Computed values

At the r2SCAN meta-GGA level, a Ga dangling bond (backed by two As and one O) with added SH near the interface of Al2O3 on cation-terminated In0.5Ga0.5As(001) (0.4 Å into the In0.5Ga0.5As from interface 1, the upper cation-terminated (001) face of In0.5Ga0.5As against Al2O3) (remark: one site in one model; the site was built around H, so may be tight; a lower structure may be missing; not checked against measurements) shows an EB vs. free SH radical, positive if bound, constant charge 0 of 3.14 eV, an energy released on binding a free SH radical, EF at the VBM of In0.5Ga0.5As of 2.58 eV, a passivation energy relative to a free SH radical (positive for binding), mid-gap Fermi level in In0.5Ga0.5As of 2.68 eV and an E_bind (> 0 for bound) with respect to free SH•, EF at CBM(In0.5Ga0.5As) of 2.77 eV.